Simulation summary

Formula, Space group, System, Theory, Remark, Result
TiSi2, Fddd, "randomly placed Pt atoms on Ti sites, defect-to-lattice-site ratio 11.9:100, corresponding to 36% of the titanium positions", DFT (PBEsol), "many defects may have changed form on relaxing; a cell changed shape, which a film might not allow", smallest nearest-neighbour separation between platinum atoms 2.86 Å; shortest Pt–Ti distance 2.77 Å; shortest Pt–Si distance 2.32 Å; smallest nearest-neighbour separation between titanium atoms 3.05 Å; shortest Ti–Si distance 2.42 Å; smallest nearest-neighbour separation between silicon atoms 2.33 Å
W, Im-3m, "randomly placed Pt atoms on W sites, defect-to-lattice-site ratio 3.0:100", DFT (PBEsol), -, smallest nearest-neighbour separation between platinum atoms 2.88 Å; shortest Pt–W distance 2.68 Å; smallest nearest-neighbour separation between tungsten atoms 2.64 Å